First-principles data

[HSE06] LiSc2Ti2N5 in P41, no. 76, element: Cu: average binding energy of interstitial Cu = -3.37 eV, volume expansion upon Cu insertion = 10.7 %, calculated bandgap of the Cu-filled structure = 0.00 eV